DFT results

Task: estimate the r2SCAN+rVV10 result for the band of the C-H stretch of CH bonded to two C and Co (the higher in wavenumber of 2 such; 3 modes per cell) at the reacting site after the step CoCp(CO)2 → Co(C5H5)(CO)* + CO* on bare molybdenum (110) substrate (in-plane cell area of 1.1 nm²) (remark: such values missed their lab check in r2SCAN+rVV10; the product may have lower forms).
Answer: lowest harmonic frequency in the band 3216 1/cm and harmonic wavenumber of the highest mode in the band 3235 1/cm